Computed values

compound  space group  case  method  remark  result
Cs2LiCrI6  P-3m1  neutral O interstitial, 30-atom cell, from the pure elements  PBEsol  -  E_f 1.87 eV
Bi1 Sb11 Te12  P-3m1, trigonal  middle pair  LDA  doubtful: it includes the strain energy of another functional's geometry  pair binding energy (negative = bound) -0.009 eV